Task: estimate the r2SCAN+rVV10 result for C18H18Cl2N2O2 (space group P-1).
Answer: shear modulus 4.1 GPa, Young's modulus 11.1 GPa, Poisson ratio 0.35, density 1.51 g/cm³, hydrostatic bulk modulus 12.3 GPa and universal anisotropy index 5.1

Q: What does r²SCAN give for Ni2AuAl3 intermetallic (space group P4/mmm)?
A: The states at the Fermi level is 0.30 per eV per atom.

Q: What does r²SCAN give for YCo4Sn4Ge2 (space group I-42m)?
A: The Curie temperature is 60 K, the mean field temperature is 79 K, the Curie Weiss temperature is 79 K and the magnon bandwidth is 153 meV.

Q: What does HSE give for ordered RuAs1.5P0.5 (space group Pm)?
A: The calculated least direct gap is 1.53 eV and the calculated band gap with spin-orbit coupling is 0.84 eV.